DFT-HSE06 run on hexagonal La3BeScS7 [P63, no. 173] finished: calculated band gap = 1.96 eV